Simulation summary

ZnY2Pd3 (P4/mmm), (001)-plane biaxial strain: -1% by WC (remark: doubtful: the k-mesh, or the interpolation on it, may be too coarse) -> DOS within ~0.2 eV of E_F 0.506 states/eV per atom
NbSe2 (P42/mnm) by HISS -> DOS within ~0.2 eV of E_F 0.426 states/eV per atom
PdHF6 (C2/m), (001)-plane biaxial strain: +0.75% by optB88-vdW (remark: doubtful: the average over energy may be far from the value at the Fermi level itself, and can even change the other way) -> DOS within ~0.2 eV of E_F 0.765 states/eV per atom
L12 FePd3, ε = -2.4% along [110], all other strain components zero by DFT (PBEsol) -> DOS within ~0.2 eV of E_F 0.861 states/eV per atom, mean Fermi speed 2.794 10⁵ m/s, degree of spin polarisation around E_F -51.81 %, largest atomic spin magnetic moment 3.295 μ_B, energy relative to the unstrained structure 9.313 meV per atom, axial stress under uniaxial loading (tensile positive) -9.153 GPa [measured: unstrained FePd3 (Pm-3m): ordered moment 2.86 μB (for Fe, ordered alloy, neutron diffraction)]
Ti2VNi3 (R-3m), +1% [1-100] uniaxial strain by DFT (PBEsol) -> DOS within ~0.2 eV of E_F 1.355 states/eV per atom, energy relative to the unstrained structure 1.033 meV per atom, axial stress under uniaxial loading (tensile positive) 2.438 GPa
Ti3MoN4 (R-3m), (0001)-plane biaxial strain: +3% by rSCAN -> DOS within ~0.2 eV of E_F 0.494 states/eV per atom
LaSrZn2Sn2 (P-3m1) by HSE06 hybrid DFT -> DOS within ~0.2 eV of E_F 0.307 states/eV per atom
ZnIr2Ge (Fm-3m) by DFT (PBEsol) -> DOS within ~0.2 eV of E_F 0.413 states/eV per atom, Voigt–Reuss–Hill shear modulus 48.42 GPa, Young's modulus E in the Hill approximation 136.3 GPa, elastic modulus C11 280.9 GPa, elastic modulus C12 227.5 GPa, elastic modulus C44 72.09 GPa
ScPdLiAl (I-4m2) by HSE06 hybrid DFT -> DOS within ~0.2 eV of E_F 0.581 states/eV per atom, mean Fermi speed 4.306 10⁵ m/s, Voigt–Reuss–Hill shear modulus 47.18 GPa, Young's modulus E in the Hill approximation 121.5 GPa, elastic modulus C11 138.9 GPa, elastic modulus C12 73.96 GPa
Hf4AuZnC2 (P-6m2) by r2SCAN meta-GGA -> DOS within ~0.2 eV of E_F 0.509 states/eV per atom
Fe3RhSi4 (R3) by PBEsol+SOC -> DOS within ~0.2 eV of E_F 0.764 states/eV per atom, largest atomic spin magnetic moment 0.474 μ_B, maximum on-site orbital magnetic moment (absolute value) 0.011 μ_B
Li2AuBi (Cmcm) by DFT (PBEsol) -> DOS within ~0.2 eV of E_F 0.142 states/eV per atom